Simulation summary

## rhombohedral PtAgCu3 (R3m)
r2SCAN+SOC results
mean density of states in a window of roughly ±0.4 eV centred on EF: 0.347 states/eV per atom

## MoAlB (C2/c)
vdW-DF-cx results
mean density of states in a window of roughly ±0.4 eV centred on EF: 0.231 states/eV per atom

## Ti3CN2 (P-3m1), neutral Ti vacancy (next to 3 C and 3 N), 24-atom cell, from the pure elements
PBE results
formation energy E_f: 5.29 eV

## monoclinic Al4N3F3(100) slab (C2), 8.1 Å slab
PBE0@PBE results
calculated bandgap: 3.53 eV

## SnSeS, sheet
PET-MAD-S 1.6+D3(BJ) (machine-learned potential) results
in-plane ⟨Y2D⟩: 63.55 N/m

## monoclinic Sc2AlN3 (P2/m), neutral hydrogen interstitial defect (H_i), 24-site supercell, all Δμ = 0 relative to the elemental phases
PBEsol results
remark: doubtful: it includes the strain energy of another functional's geometry
formation energy E_f: 0.87 eV

## ilmenite MgSnO3, aluminum-on-tin substitution (Al_Sn), 25% Al substitution
PBE+D3 results
total spin moment per cell: 0.998 μB
largest atomic spin magnetic moment: 0.153 μB

## orthorhombic Al3GaSb2As2 (Cmm2)
PET-OMAD-S (machine-learned potential) results
ΔEf: -0.23 eV/atom